First-principles data

compound	space group	theory	calculated direct band gap [eV]
BaSr<sub>3</sub>O<sub>3</sub>	Imm2	BEEF-vdW	0.395
selenious anhydride	I4<sub>1</sub>/amd	rev-vdW-DF2	0.568